compound; symmetry; system; theory; result
Pt-Pd compound Pt2Pd; I4/mmm, No. 139; -; DFT-HSE06; theoretical Eg 0.0 eV
ordered PbS0.625Se0.375; Pmm2, No. 25; Se_i[0], 32-atom cell; DFT-HSE06; "theoretical maximum bandgap in the neighbourhood of the Fermi energy 0.755 eV; theoretical E_gap (HOMO-LUMO) 0.755 eV"
AgIn2PTe2; I-4m2; -; BEEF-vdW; mean atomic volume 33 Å3/atom
Pt-Cu compound Pt7Cu; Fm-3m, No. 225; Co_Pt (next to 12 Pt), 1 in 28; DFT-PBEsol; "density of electronic states g(E) within roughly 0.4 eV on either side of the Fermi level 1.133 states/eV per atom; spin polarisation of the electronic states near the Fermi level -5.15 %; max. atomic spin moment ms 1.995 μ_B"
LaAl2Si2 (lanthanum aluminum silicide); P-3m1, No. 164; Al_i[0], 45-atom cell, from the pure elements; r2SCAN+SOC; formation energy 0.9 eV
La-Y-Ru-Cu compound LaYRuCu; -; film with its surfaces parallel to the (110) planes, about 7 Å thick; DFT-HSE06; theoretical Eg 0.0 eV
Ag2CuAl4; Imm2; -; PET-OMat-S (machine-learned potential); bulk modulus B0 91 GPa
Ru-Co-Ni-Al compound Ru2CoNi2Al5; P4/mmm, No. 123; (110) facet, 6.2 Å film; DFT-PBEsol; "density of electronic states g(E) within roughly 0.2 eV on either side of the Fermi level 0.648 states/eV per atom; spin polarisation of the electronic states near the Fermi level -4.13 %; max. atomic spin moment ms 0.193 μ_B"